Computed values

r2SCAN run on Zr3Pd (Pm-3n) finished: reflectance (450 nm) = 61 %, reflectance (550 nm) = 71 %, reflectance (633 nm) = 66 %, reflectance (650 nm) = 67 %